First-principles data

aqueous [PbCl2(H2O)], trigonal pyramidal, singlet
functional: B3LYP-D4/C-PCM with no outer waters
length of the Pb–Cl bond: 2.661 Å
lead–water bond length: 2.533 Å